DFT results

crystal	space group	theory	calculated bandgap energy [eV]
Pb3GeO5	P21	G0W0 with spin-orbit coupling	3.59